| Formula | Case | Theory | Remark | Result |
|---|---|---|---|---|
| TiN(111)–orthorhombic Hf0.5Zr0.5O2–TiN(111) sandwich structure with its oxygen content raised by 5.6 atoms/nm² | O vacancy (3.9 Å into the orthorhombic Hf0.5Zr0.5O2 from the electrode's outer plane that the polarization points towards; nearest its centre are Hf at 1.9 Å, Zr at 2.0 Å and Hf at 2.1 Å) in a stack | PBEsol on r²SCAN geometries | atoms' shifts narrowly missed their lab check; one small model of the interface; the oxide has a head-to-head domain wall | initial-state Hf 4f BE with the defect minus that without it, for one atom 1.9 Å from the defect center 0.03 eV; initial-state Zr 3d BE with the defect minus that without it, for one atom 2.0 Å from the defect center -0.21 eV; initial-state Hf 4f BE with the defect minus that without it, for one atom 2.1 Å from the defect center -0.33 eV; initial-state O 1s BE with the defect minus that without it, for one atom 2.3 Å from the defect center 0.21 eV; initial-state contribution to the defect-induced O 1s binding-energy shift ΔE_B of an individual atom 2.5 Å from the defect center (algebraically lower of 2 distinct shifts at that distance) 0.06 eV; defect-induced initial-state O 1s binding-energy shift for one atom 2.5 Å from the defect center (higher-valued of 2 site types at that distance) 0.31 eV |
| o-Hf0.5Zr0.5O2(100)/a-SiO2 heterostructure | O vacancy (charge +2; 4.5 Å into the orthorhombic Hf0.5Zr0.5O2 from the interface; nearest its centre are Zr at 2.2 Å, O at 2.3 Å and Hf at 2.4 Å) in a stack | PBEsol on HSE06 geometries | atoms' shifts narrowly missed their lab check; one small model of the interface; the alloy is an ordered stand-in; includes a wider rearrangement of the stack | initial-state Hf 4f BE with the defect minus that without it, for one atom 3.3 Å from the defect center 0.27 eV; initial-state Hf 4f BE with the defect minus that without it, for one atom 3.4 Å from the defect center 0.39 eV; initial-state Zr 3d BE with the defect minus that without it, for one atom 3.4 Å from the defect center 0.51 eV; initial-state O 1s BE with the defect minus that without it, for one atom 3.4 Å from the defect center 0.38 eV |